First-principles data

compound  space group  system  method  remark  shortest B-Co interatomic distance [angstrom]  shortest B-Al interatomic distance [angstrom]  d(B–nearest ideal Al site) [angstrom]  B hop length [angstrom]
CoAl  Pm3̄m  interstitial boron (Bᵢ) diffusion, at the highest-energy saddle point for 3D diffusion, B coordinated by 4 Co and 2 Al  r2SCAN  run without spin, though r2SCAN would give the crystal moments  1.82  1.94  1.49  1.41